First-principles data

Formula	Symmetry	System	Method	Remark	Result
orthorhombic Zr3AlC	Cmcm, No. 63	neutral Al_Zr defect (14-fold site), 30-atom cell	PBEsol	-	density of states N(E) averaged over approximately EF ± 0.4 eV 0.703 states/eV per atom
hexagonal ZrNbN2	P6_3mc, No. 186	neutral Zr_Nb defect, 32-atom cell	r²SCAN	-	density of states N(E) averaged over approximately EF ± 0.4 eV 0.359 states/eV per atom
tetragonal Fe2CoPt9	P4/mmm, No. 123	neutral Va_Co defect, 48-atom cell	PBEsol	not the ground state	density of states N(E) averaged over approximately EF ± 0.4 eV 1.095 states/eV per atom; spin polarisation near the Fermi level -33.15 %; maximum site-projected spin moment 3.260 μ_B
WC-type NbN	P-6m2	Mo substituting for Nb, 25% Mo	TPSS	-	density of states N(E) averaged over approximately EF ± 0.4 eV 0.279 states/eV per atom
trigonal Ta3W2Mo4	P-3m1, No. 164	neutral Va_Mo defect (next to 4 Ta and 4 W), 36-atom cell	HSE06	-	density of states N(E) averaged over approximately EF ± 0.4 eV 0.457 states/eV per atom
tetragonal PtAuCu6	P4/mmm, No. 123	-	HSE06	-	density of states N(E) averaged over approximately EF ± 0.4 eV 0.177 states/eV per atom
monoclinic Pd3NiSi2Ge2	Pm, No. 6	-	TASK	-	density of states N(E) averaged over approximately EF ± 0.4 eV 0.271 states/eV per atom
tetragonal Ru2RhAl3	P4/mmm, No. 123	neutral Va_Al defect (next to 8 Ru), 24-atom cell	r2SCAN+SOC	-	density of states N(E) averaged over approximately EF ± 0.4 eV 0.726 states/eV per atom